Calculated properties

| formula | space group | system | method | remark | result | measured |
|---|---|---|---|---|---|---|
| CuAcF6 | No. 12 | - | HSE06 | - | magnetic moment 0.00 μB/atom | - |
| MgNaSb | No. 216 | - | LDA | - | electron effective mass 0.10 m_e | - |
| Zn3Pb3SeTe5 | No. 156 | at 1.5 GPa | B1WC | - | volume 32.4 Å³/atom | - |
| fluorite-type SrCl2 | No. 225 | - | r2SCAN50 | - | calculated band gap 9.39 eV | band gap = 7.5 eV |
| NiPt2Fe | No. 123 | -2.25% uniaxial strain along [001], other dimensions held | MACE-MPA-0 (machine-learned potential) | - | lowest optical phonon at the zone centre (negative if imaginary) 115.4 cm⁻¹ | - |
| Cd3Zn3O2Te4 | Cm | - | MACE-MPA-0 (machine-learned potential) | without LO-TO splitting | highest zone-center phonon 376 cm-1 | - |
| Ga4ZnP4S | No. 160 | +0.5% biaxial strain in the (11-20) plane | vdW-DF2 | - | energy relative to the unstrained cell 0.393 meV/atom; mean in-plane stress, positive in tension 0.672 GPa | - |
| 6H hexagonal perovskite Ta2SrBa3O9 | - | - | SevenNet-0 (machine-learned potential) | - | formation energy -3.05 eV/atom | - |